DFT results

At the DFT-r2SCAN level, rhombohedral Zn2Co2Mn [R-3m] shows a volume-normalised absorption cross-section of a small spherical particle in water over 400–700 nm of 16 μm²/μm³ and a volume-normalised absorption cross-section of a small spherical particle in water over 700–1350 nm of 8.0 μm²/μm³.
At the r2SCAN+rVV10 level, tetragonal Y4SbSe3 [I4/mmm] shows a volume-normalised absorption cross-section of a small spherical particle in water over 400–700 nm of 21 μm²/μm³ and a volume-normalised absorption cross-section of a small spherical particle in water over 700–1350 nm of 23 μm²/μm³.
At the DFT-r2SCAN level, tetragonal AlPt4Sc5 [P4/mmm] shows a volume-normalised absorption cross-section of a small spherical particle in water over 400–700 nm of 27 μm²/μm³ and a volume-normalised absorption cross-section of a small spherical particle in water over 700–1350 nm of 6.6 μm²/μm³.
At the DFT-r2SCAN level, tetragonal GaPd3Ca2Si4 [P-4m2] shows a volume-normalised absorption cross-section of a small spherical particle in water over 400–700 nm of 24 μm²/μm³ and a volume-normalised absorption cross-section of a small spherical particle in water over 700–1350 nm of 5.9 μm²/μm³.
At the DFT-r2SCAN level, CaHf4S8 [R-3m] shows a volume-normalised absorption cross-section of a small spherical particle in water over 400–700 nm of 3.0 μm²/μm³ and a volume-normalised absorption cross-section of a small spherical particle in water over 700–1350 nm of 17 μm²/μm³.
According to DFT-r2SCAN, Y3MgZn4 [R-3m] has a volume-normalised absorption cross-section of a small spherical particle in water over 400–700 nm of 16 μm²/μm³ and a volume-normalised absorption cross-section of a small spherical particle in water over 700–1350 nm of 7.3 μm²/μm³.
At the DFT-r2SCAN level, PuOs2 [Fd-3m] shows a volume-normalised absorption cross-section of a small spherical particle in water over 400–700 nm of 10 μm²/μm³ and a volume-normalised absorption cross-section of a small spherical particle in water over 700–1350 nm of 2.6 μm²/μm³.
According to r2SCAN+rVV10, tetragonal IrBa2N [I-42d] has a volume-normalised absorption cross-section of a small spherical particle in water over 400–700 nm of 26 μm²/μm³ and a volume-normalised absorption cross-section of a small spherical particle in water over 700–1350 nm of 11 μm²/μm³.